Simulation summary

Sb2AlP3 (P-6m2) was studied in GGA-PBEsol, where its volume per atom equals 24.5 Å3/atom.
HfZrTi2O8 (C222) was studied in CHGNet 0.3.0 (machine-learned potential), where its volume per atom equals 13.1 Å3/atom.
Within PET-OMAD-S (machine-learned potential), Pb4S3Se (Pm, monoclinic) (remark: doubtful) is found to have a ΔEf of -0.54 eV per atom.
Within GW (G0W0@PBEsol), alpha-AlLiO2 (biaxially strained by +2.4% in the (0001) plane, cell otherwise fixed) is found to have a calculated energy gap of 8.46 eV.
GeSb2Se4 (I-4m2) was studied in DFT-LDA (remark: doubtful: it includes the strain energy of another functional's geometry), where its ΔEf equals -0.16 eV per atom.
Within PBE+D3, Cd2B2O5 (P-1, triclinic) (ε_biax = +1.5% in the (010) plane) (remark: doubtful) is found to have a directional harmonic mean hole mass ⟨1/mh*⟩⁻¹ of 3.849 mₑ.
Within GGA-PBEsol, SnSi4C5 (Imm2, orthorhombic) (ε_biax = +1% in the (001) plane) (remark: doubtful) is found to have a mean clamped-ion dielectric constant of 7.793 and a direction-averaged n(0) of 2.792.
GeSi4 (R3m, rhombohedral) (+2% uniaxial deformation along [0001]) was studied in GGA-PBEsol, where its unit-cell edge length a equals 3.860 angstrom, its cell parameter along the c axis equals 48.36 angstrom, its D_calc equals 2.954 g cm⁻³, its mean NN distance equals 2.374 angstrom, its minimum first-shell coordination distance d_min of Si equals 2.368 angstrom and its longest Si bond length in the first coordination shell equals 2.431 angstrom.
Within PET-OMat-S (machine-learned potential), brannerite-type V2MnO6 (C2/m, monoclinic) (biaxially strained by -3% in the (010) plane, cell otherwise fixed) is found to have a strain energy per atom of 12.42 meV per atom and a mean in-plane stress (negative in compression) of -6.399 GPa.
Cr5MnO12 (C2) was studied in PBE+U, where its volume per atom equals 13.5 Å3/atom.
SnHfCl8 (P2, monoclinic) was studied in GGA-PBE (remark: doubtful: it includes the strain energy of another functional's geometry), where its ΔEf equals -1.39 eV per atom.
Experiment gives unstrained PbTe (cubic, Fm-3m) a band gap of 0.29 eV (300 K). Within HSE06@PBE, rock salt PbTe (+1% uniaxial deformation along [001]) is found to have a calculated energy gap of 1.16 eV.
Within revTPSS, TeSe2 (P43212, tetragonal) is found to have a volume per atom of 30.9 Å3/atom.
AgMo (R-3m, rhombohedral) was studied in r²SCAN, where its ΔEf equals 0.57 eV per atom.
Within GGA-PBEsol, V6SiGe (P-6m2, hexagonal) is found to have a volume per atom of 13.0 Å3/atom.
Within GGA-PBE, Na3As-type Rb3As (ε_biax = +2% in the (0001) plane) is found to have a volume per atom of 46.5 Å3/atom.
AlAgSSe (R3m, rhombohedral) was studied in DFT-LDA (remark: without LO-TO splitting), where its highest Γ-point phonon frequency equals 519 cm^-1.
Within MACE-MPA-0+D3(BJ) (machine-learned potential), Ba2ZrSnO6 (P4/mmm) (+3.6% biaxial strain in the (110) plane, other dimensions held) is found to have a strain energy per atom of 36.99 meV per atom and a mean in-plane stress (negative in compression) of 10.07 GPa.
Within MACE-MPA-0 (machine-learned potential), wurtzite AlP (P63mc) is found to have a volume per atom of 20.8 Å3/atom.
CaB3C3 (R3m) was studied in GGA-PBEsol, where its ΔEf equals 0.04 eV per atom.
BaSrTi2O6 (P4/mmm) (+1.5% biaxial strain in the (100) plane) was studied in r²SCAN+rVV10 (remark: doubtful), where its directional harmonic mean hole mass ⟨1/mh*⟩⁻¹ equals 1.166 mₑ.
rhombohedral BiFeO3 (R3c) (-1.5% biaxial strain in the (0001) plane) was studied in PBE+U, where its calculated minimum vertical band gap equals 2.368 eV.
Measurements on BaTiO3 (Pm-3m) find a band gap of 3.41 eV (thermal gap from high-temperature equilibrium conductivity (above 600 C), conductivity minimum vs PO2). cubic BaTiO3 (Pm-3m) was studied in GGA-PBEsol, where its calculated energy gap equals 1.81 eV.
Mo2S3Te (P3m1, trigonal) (-1.5% uniaxial deformation along [0001]) was studied in PET-OMat-S+D3(BJ) (machine-learned potential) (remark: without LO-TO splitting), where its highest Γ-point phonon frequency equals 447 cm^-1.